WOSCl [C2]
functional: r²SCAN
net spin moment: 0.00 μB/atom

Tl$_2$HfSe$_3$ [C2/m]
functional: r²SCAN+rVV10
net spin moment: 0.00 μB/atom